First-principles data

We ran HISS on an O dangling bond (backed by one Si) with Cl in place of the O near the interface of SiO2 on Si0.75Ge0.25(110) strained to Si (5.8 Å into the amorphous SiO2 from interface 1) (remark: one site in one model; shallow levels aren't counted) and found that its stable charge from the valence band maximum to the conduction band minimum of Si0.75Ge0.25 is 0.00 e.